Crystal  System  Theory  Remark  Result
amorphous Si3N4 with 4.3 NH2 and 4.3 NH per nm²  reaction N-H* + Hf(OtBu)4 → N-Hf(OtBu)3* + tBuOH (Hf(OtBu)4 = tetrakis(tert-butoxo)hafnium) at a full inhibitor layer of acetic acid (bound by AcOH + NH2* → C2H3O2* + NH3; 4.3 per nm²), 1.16 nm² cell  r²SCAN+rVV10  not checked against measurements; crowded by its periodic images; from a constrained structure, not a true saddle; its edge-sharing tetrahedra may be unusually reactive; one patch of a glass that a learned potential made; the slab has a lower form  surface reaction barrier starting from the adsorbed state 2.53 eV
N interstitial in an Ru(0001)-electroded amorphous Al2O3 stack  separation of 1.1 Å from the electrode's top atomic plane facing interface 1, areal concentration 10.5×10¹³ cm⁻²  LAK  one site in one model; not checked against measurements  formation energy with the electron reservoir at the electrode Fermi level and N2 molecules as the atomic reservoir -0.79 eV
the aqueous equilibrium [RuF5(H2O)]²⁻ ⇌ [RuF5(OH)]³⁻ + H⁺  -  r²SCAN-D4/SMD//B3LYP-D4 with 12 explicit outer waters  the same calculation in ωB97M-V/SMD missed its lab check; the method's mean absolute error on like measurements is 2.6 log units  dissociation constant (pKa, 25 °C) 9.0
amorphous InGaZnO_x (In/Ga/Zn molar ratio 1/1/2)  Zn atom (bonded to 4 O; 3.93 Å from the defect) at an O vacancy (charge 0; the missing O was bonded to 2 In and 2 Zn; nearest metals Zn at 1.7 Å, In at 1.7 Å, In at 2.3 Å, Zn at 3.0 Å and Ga at 3.5 Å)  r²SCAN  not checked against measurements; a learned potential made the glass; the structure isn't a minimum in HSE06; with the core hole its sign may differ  initial-state zinc 1s core-electron binding energy minus its mean value in the film without defects 0.28 eV; initial-state Zn 1s core-level binding energy shift relative to the same atom in the defect-free structure -0.08 eV